| formula | case | method | remark | result |
|---|---|---|---|---|
| a free-standing (-111) film of 8 cation layers cut from monoclinic (P21/c) Hf0.5Zr0.5O2 | Hf and Zr in alternate planes, with 4 × (O replaced by 2 F) on each face per 44 Å² cell | r2SCAN+rVV10 | not checked against measurements; the k-mesh can miss a band edge | bulk-based electron affinity of the surface with the higher vacuum level 5.66 eV; EA (bulk band edge, lower-vacuum-level surface) 5.34 eV |
| isolated slab with 8 metal-atom layers built from bulk P21/c HfO2 in the (-101) orientation | bare surfaces | r2SCAN+rVV10 | not checked against measurements; the k-mesh can miss a band edge | bulk-referenced electron affinity (average of the two surfaces) 2.49 eV |
| a free-standing (001) film of 6 cation layers cut from brookite (Pbca) TiO2 | indexed on a 9.2 × 5.4 × 5.1 Å cell, with 2 HF taken up on each face per 50 Å² cell | one-shot HSE06 on r2SCAN+rVV10 orbitals and geometries | not checked against measurements; sensitive to the arrangement of H; one-shot gaps come out too wide in this compound; the k-mesh can miss a band edge | bulk-referenced electron affinity (average of the two surfaces) 4.45 eV |
| free-standing (101) slab of polar orthorhombic (Pca21) ZrO2 with 8 cation layers | polarization along c, 1 F⁻ adsorbed on the positive surface and 1 O replaced by F on the negative surface per 37 Å² cell | HSE06 on r2SCAN+rVV10 geometries | not checked against measurements; the k-mesh can miss a band edge | electron affinity from the bulk CBM at the positive polar surface 2.11 eV; electron affinity from the bulk CBM at the negative polar surface 2.78 eV |
| substrate-free SnO2 film (tetragonal rutile, P42/mnm) with (101) orientation and 6 layers of cations | bare surfaces | one-shot HSE06 on r2SCAN+rVV10 orbitals and geometries | not checked against measurements; a one-shot gap may be too wide; the k-mesh can miss a band edge | bulk-referenced electron affinity (average of the two surfaces) 5.80 eV |
| unsupported (100) nanosheet of 3 cation layers taken from the θ polymorph of Al2O3 (C2/m) | clean slab, indexed to a 11.8 × 2.9 × 5.6 Å bulk cell | one-shot HSE06 on r2SCAN+rVV10 orbitals and geometries | not checked against measurements; the k-mesh can miss a band edge | bulk-based electron affinity of the surface with the higher vacuum level 3.93 eV; EA (bulk band edge, lower-vacuum-level surface) 1.29 eV |
| substrate-free GeO2 film (tetragonal rutile, P42/mnm) with (101) orientation and 5 layers of cations | bare surfaces | one-shot HSE06 on r2SCAN+rVV10 orbitals and geometries | not checked against measurements; the k-mesh can miss a band edge | bulk-referenced electron affinity (average of the two surfaces) 5.01 eV |